Calculated properties

amorphous InZnO_x (In/Zn = 1/1), Zn atom (bonded to 4 O; 3.94 Å from the defect) at an O vacancy with one H 2.3 Å away (charge -1; as H on metal; the missing O was bonded to 1 In and 3 Zn; the metals nearest to the vacant site are In at 1.9 Å, Zn at 2.0 Å, Zn at 2.2 Å, Zn at 2.2 Å and In at 3.0 Å)
functional: r2SCAN meta-GGA
remark: not checked against measurements; a learned potential made the glass; it may ionize in a larger cell; metals trap two of the electrons, and in HSE06 such forms are almost never as stable as charge +1; without the cell's charged background, about 0.2 eV higher per unit of positive charge; with the core hole its sign may differ
initial-state Zn 1s binding-energy shift (relative to its element's mean in the defect-free film): 0.15 eV
initial-state Zn 1s binding-energy shift (relative to the same atom without the defect): -0.02 eV

acid hydrolysis of the Ge–O bond in the GeO2 cluster model Ge(OH)3-OGe(OH)3 by aqueous H3O⁺, extra explicit waters: 4, etchant: 1 M, mechanism: associative
functional: PBE0-D3(BJ)/SMD//B3LYP-D4
remark: this method missed its lab check; probably too high, as the hydronium must stay beside the bond
Gibbs energy barrier at 25 °C (largest rise from the reactants or any minimum reached first): 44.3 kJ/mol
log10 of the Eyring rate per bond in s⁻¹ (25 °C, 1 mol/L of etchant): 5.0

amorphous InGaO_x (In/Ga = 1/1), O atom (neighbours Ga at 1.88 Å (which has 4 O), In at 2.08 Å (4 O), In at 2.13 Å (4 O); 2.35 Å from the defect) at an O vacancy (charge 0; the missing O was bonded to 3 In and 1 Ga; nearest metals In at 1.6 Å, In at 2.0 Å, Ga at 2.4 Å, In at 2.4 Å and In at 3.7 Å)
functional: r2SCAN meta-GGA
remark: not checked against measurements; a learned potential made the glass; with the core hole its sign may differ
initial-state O 1s binding-energy shift (relative to its element's mean in the defect-free film): 0.20 eV
initial-state O 1s binding-energy shift (relative to the same atom without the defect): 0.33 eV

Rh(CH2CHCH2)(CO) on Si-terminated MnP-type RhSi(011) (cell axes b < a < c) pre-covered with 15.2 Si/nm², 1.58 nm² of surface per periodic cell
functional: rev-vdW-DF2
shortest bond from adsorbate Rh to surface Si: 2.36 Å
shortest bond from adsorbate C to surface Si: 1.92 Å
longest Rh-C bond length within the adsorbate: 2.29 Å
C-C bond length within the adsorbate: 1.54 Å
C-O bond length within the adsorbate: 1.16 Å